Simulation summary

[r²SCAN] Sn2Ge3SeTe4 (Cm) (remark: doubtful: it includes the strain energy of another functional's geometry): E_form = -0.1 eV atom⁻¹